Crystal, Space group, System, experimental value, Theory, Remark, Result
ordered W0.75Mo0.25S1.25Te0.75, "Pm, monoclinic", "V(S)^× (site 1 of 5), 24-atom simulation cell", -, r2SCAN+rVV10, -, "avg. 1NN radial relaxation around the defect (+ outward, − inward) -0.009 Å; largest displacement of a host atom 0.081 Å"
RuNb2Ta2, "I4/mmm, tetragonal", "(110) surface, 9.0 Å slab", -, DFT-LDA, -, electron work function 4.71 eV
ordered NbAs0.5P0.5, "Cm, monoclinic", -, -, DFT (PBEsol), -, average volume per atom 16.3 Å^3/atom
SnPd5, "Cmme, orthorhombic", "(110) surface, 6.8 Å slab", -, DFT (PBEsol), -, calculated Eg 0.00 eV
Au4Sn3, I-43d, "Sb substituting for Sn, 1 in 12", -, HSE06 hybrid DFT, -, DOS within ~0.4 eV of EF 0.319 states/eV per atom
PtTi2ScN, "I4/mcm, tetragonal", "(100) surface, 5.7 Å slab", -, GAM, -, DOS within ~0.2 eV of EF 0.905 states/eV per atom
MgNa3HP2O8, "P-1, triclinic", "Si(P), site fraction 1/6", -, HSE06 hybrid DFT, -, length of lattice vector a 5.164 Å; unit-cell parameter b 5.238 Å; lattice constant c 6.873 Å; ⟨d⟩ from the doped site to its 4 NNs 1.621 Å; volume change per atom 1.294 %
SrRuO3, I4/mcm, "Cd substituting for Ru, 1 in 8", -, sX-LDA, -, net spin magnetisation per cell 20 μ_B; highest spin moment of any atom 2.761 μ_B
FeCo3Ni8, P-31m, "(10-10) surface, 11.0 Å film", -, HSEsol, "doubtful: the cells may be in different spin or electronic states, so their differences needn't come from the stated change", DOS within ~0.2 eV of EF 0.249 states/eV per atom; spin polarization P close to the Fermi level -29.89 %; highest spin moment of any atom 3.392 μ_B
ordered ZnS0.6Te0.4, "R3m, rhombohedral", "Bi(S) (site 3 of 3), site fraction 1/12", -, HSE06 hybrid DFT, doubtful: it includes the strain energy of another functional's geometry, substitution energy 3.23 eV
Si4C3Ge, "Pmn2_1, orthorhombic", "V(Si)^× (next to 3 C and 1 Ge), 32-atom simulation cell", -, r2SCAN meta-GGA, -, "avg. 1NN radial relaxation around the defect (+ outward, − inward) -0.441 Å; largest displacement of a host atom 1.818 Å"
orthorhombic CrB, -, "(100) surface, 8.7 Å slab", CrB (Cmcm): work function 3.03 eV (298 K), optB86b-vdW, -, electron work function 4.77 eV
Ga2Al3AsSb4, Cm, "(010) surface, 4.3 Å film", -, r2SCAN+D3(BJ)-ATM, -, ionization potential (IP) 5.33 eV
BiMg8, "I4/mmm, tetragonal", -, -, r2SCAN meta-GGA, -, E_f -0.03 eV atom⁻¹
Zn5HgTe6, "R3, rhombohedral", "As(Te) (site 2 of 4), site fraction 1/12", -, PBEsol+D3, -, substitution energy 1.01 eV
MoTe2, P-6m2, -, -, HISS, -, average electron effective mass 0.50 mₑ
ordered CdS0.5Te0.5, "I-42d, tetragonal", "Te(S)^×, 40-atom cell, μi = μi(pure element)", -, r2SCAN+D3(BJ)+SOC, doubtful: it includes the strain energy of another functional's geometry, E_form 0.62 eV
PdAg2ScIn2, "I4/mmm, tetragonal", -, -, vdW-DF-cx, -, DOS within ~0.4 eV of EF 0.310 states/eV per atom
Sn3TiS6Se2, "R-3m, rhombohedral", "Te(Se), site fraction 1/4", -, r2SCAN meta-GGA, -, strong optical absorption onset E_onset at 10 μm⁻¹ 1.293 eV; R(589 nm) 29.79 %; real refractive index (589 nm) 3.129; k (589 nm) 0.882; real refractive index (193 nm) 1.947; k (193 nm) 2.125
Ge3SeTe2, "P3m1, trigonal", "S(Se), site fraction 1/4", -, vdW-DF-C09, -, calculated largest gap near EF 0.505 eV; calculated HOMO-LUMO gap 0.505 eV
AuSr2Sb, "P4/mmm, tetragonal", "Au(i)^×, 32-atom simulation cell", -, HSE06 hybrid DFT, -, DOS within ~0.4 eV of EF 0.247 states/eV per atom
CuNaBrI, "P3m1, trigonal", "(11-20) surface, 10.8 Å slab", -, r2SCAN meta-GGA, -, ionization potential (IP) 4.56 eV
ordered AuIn0.5Al1.5, "P-4m2, tetragonal", -, -, DFT (PBEsol), -, DOS within ~0.4 eV of EF 0.285 states/eV per atom
FeCoAl12, Amm2, -, -, DFT (PBEsol), -, DOS within ~0.4 eV of EF 0.393 states/eV per atom
AlFeMn, "I4mm, tetragonal", -, -, r2SCAN meta-GGA, doubtful, DOS within ~0.2 eV of EF 0.853 states/eV per atom; Fermi velocity averaged over the Fermi surface 2.199 10⁵ m/s; spin polarization P close to the Fermi level 10.07 %; highest spin moment of any atom 2.431 μ_B
RhNiF6, "R-3, rhombohedral", -, -, PBEsol+SOC, "doubtful: the moment doesn't fit the electron count, so bands are partly filled on this k-mesh", highest spin moment of any atom 1.686 μ_B; highest atom-resolved orbital moment mL in absolute value 0.137 μ_B
ordered ZnS0.25Te0.125Se0.625, "Pm, monoclinic", -, -, Stillinger-Weber (force field), -, arithmetic mean of the Voigt and Reuss shear moduli 33.74 GPa; VRH Young's modulus 88.51 GPa; highest zone-center phonon frequency of the computed cell 432.0 cm⁻¹; ΔE_mix vs. R3m Zn4STe3 and R3m Zn4SSe3 10.21 meV/atom; Poisson's ratio νH in the Hill approximation 0.312; aggregate compressional wave velocity VP 4.952 km s⁻¹
AlInSc4N6, "P2/m, monoclinic", "Pb(Al), site fraction 1/4", -, HSE06 hybrid DFT, -, calculated largest gap near EF 1.824 eV; calculated HOMO-LUMO gap 0.000 eV
Hf4GePN2, P-6m2, -, -, r2SCAN meta-GGA, -, E_f -1.37 eV atom⁻¹
MgSr3Ba4Si4, "Pm, monoclinic", -, -, LAK, -, average electron effective mass 0.27 mₑ
Zn2AuPd6, "Fmmm, orthorhombic", "(001) surface, 12.0 Å slab", -, MACE-MPA-0 (machine-learned potential), -, surface energy γ 1.41 J/m²
ordered Sn0.625Ge0.375P, "Cm, monoclinic", -, -, r2SCAN+D3(BJ), -, E_f 0.05 eV atom⁻¹